First-principles data

## amorphous InGaZnO4, O atom (neighbours Ga at 1.84 Å (which has 4 O), In at 2.06 Å (4 O), In at 2.22 Å (6 O); 2.46 Å from the defect) at an O vacancy (charge +2; the missing O was bonded to 2 In and 1 Ga; nearest metals Ga at 2.1 Å, In at 2.5 Å, In at 2.5 Å, Ga at 2.6 Å and Ga at 3.3 Å), 1 eV broadening, energy scale calibrated to ZnO's measured peak
r²SCAN with half a core hole results
remark: such values missed their lab check; a learned potential made the glass
O K-edge absorption onset at a cross section of 0.25 Mb: 531.52 eV
centroid energy of the O K-edge absorption spectrum between 528 and 548 eV: 538.41 eV
photon energy of the 1st of 2 absorption maxima at the oxygen K edge: 536.5 eV
energy of the 2nd of 2 peaks in the O K-edge XANES: 540.3 eV